Within LDA, a (101)-oriented SnAu₂ surface (#139) (thickness t = 13.6 Å) is found to have a work function of 4.55 eV.